Task: estimate the r2SCAN+SOC result for Al3Rh4Ti (space group P4/mmm, tetragonal).
Answer: computed electronic band gap 0.00 eV

Task: estimate the r2SCAN+D3(BJ)-ATM result for Ca2LaNbO6 (space group I4/m).
Answer: computed electronic band gap 3.45 eV

Q: What does evGW0@PBEsol give for Al2BaSe6Si (space group P1, triclinic) ((010) in-plane biaxial strain of +2.4%)?
A: The computed electronic band gap is 3.84 eV.

Task: estimate the DFT-r2SCAN result for Cu2SrTe2 (space group I4/mmm, tetragonal) (uniaxial strain ∥ [100]: -2.4%).
Answer: computed electronic band gap 0.50 eV

Task: estimate the LDA+U result for CdHg3STe3 (space group Amm2, orthorhombic).
Answer: computed electronic band gap 0.00 eV

Task: estimate the DFT-HSE06 result for Al2Li2SeTe3 (space group P3m1, trigonal) (at the lattice parameters of In2Al2SeTe3).
Answer: computed electronic band gap 0.21 eV

Q: What does DFT-HSE06 give for Co5MnPd2 (space group I4/mmm, tetragonal)?
A: The computed electronic band gap is 0.00 eV.

Task: estimate the PBEsol+D3 result for Hg2PbTe4Zn (space group Pmm2, orthorhombic).
Answer: computed electronic band gap 0.42 eV